Simulation summary

Compound	Space group	Case	Method	Remark	Result
amorphous HfO2 between W(110) electrodes with 6.2 more O per nm²	-	W atom (bonded to 2 O at 2.20 to 2.35 Å, 9 W at 2.66 to 3.27 Å and 1 Al at 2.70 Å; bonded to the added Al; in the electrode's outer plane) at Al on W's site (in the electrode's outer plane) in a stack	r2SCAN ΔSCF	atoms' shifts narrowly missed their lab check; one small model of the interface; the stack has a lower, rebuilt form	W 4f binding energy shift with respect to the same atom without the defect -0.25 eV
2H-tungsten diselenide	-	defect pair of a Nb-on-W substitution and a H interstitial, 2H polytype, at the measured lattice, charge 0, atom: W with 1 H at 1.89 Å and 6 Se at 2.52 to 2.56 Å, 1.9 Å from the defect	PBEsol ΔSCF on r2SCAN geometries	such values missed their lab check, which had only other elements	change in tungsten 4f binding energy from its perfect-crystal value 0.29 eV
amorphous HfO2 on monolayer WSe2	-	W atom (bonded to 1 H at 1.69 Å and 5 Se at 2.51 to 2.54 Å; bonded to the added H; 3.1 Å into the monolayer WSe2 from the other interface) at a Se vacancy with added 2 H (charge 0; 2.0 Å into the monolayer WSe2 from the interface) in a stack	r2SCAN ΔSCF on HSE06+D3(BJ) geometries	atoms' shifts narrowly missed their lab check; one small model of the interface	W 4f binding energy shift with respect to the same atom without the defect -0.38 eV
bixbyite indium oxide	Ia-3, No. 206	defect pair of a Ga-on-In substitution and a W-on-In substitution, charge +3, on the In site with 6 O at 2.13 to 2.23 Å, atom: W with 6 O at 1.85 to 2.11 Å, part of the defect	r2SCAN ΔSCF	such values missed their lab check, which had only other elements	W 4f core-level shift with respect to W_In in the +3 charge state -0.11 eV; initial-state W 4f binding-energy shift with respect to the W_In defect with charge +3 -0.12 eV; final-state relaxation contribution to the W 4f BE shift (reference: W on the In sublattice at charge +3) 0.01 eV
o-phase Hf0.5Zr0.5O2 with W(001) top and bottom electrodes and 6.0 added O per nm²	-	W atom (bonded to 1 N at 1.93 Å, 1 O at 2.03 Å and 6 W at 2.57 to 3.47 Å; bonded to the added N; in the electrode's outer plane that the polarization points towards) at N on O's site (in the electrode's outer plane that the polarization points towards) in a stack	PBEsol ΔSCF on r2SCAN geometries	atoms' shifts narrowly missed their lab check; one small model of the interface; the stack has a lower, rebuilt form; includes a wider rearrangement of the stack; atoms move off their sites	W 4f binding energy shift with respect to the same atom without the defect -0.25 eV; initial-state W 4f binding energy shift relative to the same atom in the defect-free structure -0.36 eV; core-hole screening contribution to the W 4f shift with respect to the same atom in the absence of the defect 0.11 eV